At the HISS level, ordered Mg$_{1.5}$Cd$_{1.5}$Zn$_2$Sn [I4/mmm] (remark: doubtful: the cell and its end members may not have kept one structure) shows an energy relative to the composition-weighted average of Mg$_3$Zn$_2$Sn and Cd$_3$Zn$_2$Sn in their P4/mmm forms of -15.79 meV per atom.